Formula, Space group, Functional, "⟨dNN⟩ (Al site, 7-fold coordination) [angstrom]"
monoclinic AlLa3O6, Cm, r²SCAN, 2.315